Calculated properties

orthorhombic Mo2W3Ta3 [Immm], under uniaxial strain of +2.4% in the [001] direction; PET-OMat-S (machine-learned potential); energy relative to the unstrained cell 6.551 meV/atom; uniaxial stress, positive in tension 5.277 GPa
cubic Mo7W [Fm-3m]; HSE12s; density of states within about 0.2 eV of the Fermi level 1.080 states/eV per atom
trigonal Mo3S2Te4 [P3m1], at a pressure of 1.5 GPa; HSE06+D3(BJ); volume 20.7 Å³/atom
rhombohedral Ni2AgIO6 [R3], ε_biax = -1% in the (0001) plane; HSE06 (remark: not the ground state); largest spin moment on one atom 1.775 μB; energy relative to the unstrained cell 1.981 meV/atom; mean in-plane stress, positive in tension -2.754 GPa
hexagonal Mg6FeGe2 [P-62m]; SCAN (remark: doubtful: the run may have ended in a false, metastable or unconverged electronic or spin state); magnetic moment 0.21 μB/atom
Ta3Pd [Cmmm], at 8 GPa; r2SCAN; longest distance from Ta to its first shell of neighbours 3.422 Å; change in volume -3.533 %
In2AlP2As [Cm]; MACE-MPA-0 (machine-learned potential); formation energy -0.35 eV/atom
monoclinic Zr2HfS3Se3 [Cm], ε_biax = +0.8% in the (001) plane; HLE16 (remark: doubtful); electron effective mass 0.86 m_e
SnTe2 [Pnnm]; PBEsol; formation energy -0.07 eV/atom
orthorhombic TiCaO3 [Amm2]; PBEsol; calculated band gap 2.29 eV [observed: TiCaO3 (orthorhombic perovskite, Pnma): band gap = 3.46 eV]
rutile RuO2, ε_biax = +1% in the (110) plane; MS-B86bl; density of states within about 0.2 eV of the Fermi level 0.494 states/eV per atom; energy relative to the unstrained cell 3.824 meV/atom; mean in-plane stress, positive in tension 6.229 GPa
rhombohedral Sn2Ba3GeF18 [R32]; PET-MAD-S 1.6 (machine-learned potential); formation energy -3.34 eV/atom
hexagonal Cu4SmLaMg2 [P-6m2], uniaxial ε_[0001] = +1%, ε⊥ = 0; HSE06; magnetic moment 0.77 μB/atom
orthorhombic Pb2CdMgO4 [Pmm2]; SevenNet-0+D3(BJ) (machine-learned potential) (remark: doubtful: it relaxed to a cell whose proportions differ from the given one's by over 8%); volume 16.8 Å³/atom
cubic Ir4ErMg [F-43m]; PBEsol; magnetic moment 0.48 μB/atom
tetragonal AlNb2Ti [P42/mmc], constrained to the TiNb2Sn lattice; r2SCAN; density of states within about 0.2 eV of the Fermi level 1.420 states/eV per atom
AlB2-type CrB2; LDA; magnetic moment 0.00 μB/atom
rhombohedral AlRu4Nb2Ti [R3m], ordered R3m structure with 50% unlike-atom pairs; SG4; density of states within about 0.4 eV of the Fermi level 0.553 states/eV per atom
rhombohedral AlZn2Ca4 [R-3m]; mBEEF (remark: doubtful: it includes the strain energy of another functional's geometry); formation energy -0.13 eV/atom
orthorhombic MgAg2Cl2Br2 [Cmmm]; LDA (remark: doubtful); hole mass (harmonic mean over directions) 0.494 m_e
trigonal Hf3C2 [P-3m1]; HSEsol+SOC; calculated band gap 0.00 eV
Ag2MgC2O6 [R-3]; MACE-MPA-0 (machine-learned potential); formation energy -1.46 eV/atom
orthorhombic SbNS2Cl6 [Immm], at a pressure of 6 GPa; DD-RSH-CAM; calculated band gap 2.81 eV
rhombohedral CuCo [R-3m], at a pressure of 10 GPa; r²SCAN+SOC; density of states within about 0.2 eV of the Fermi level 0.548 states/eV per atom; largest spin moment on one atom 1.828 μB; largest orbital moment on one atom, in size 0.061 μB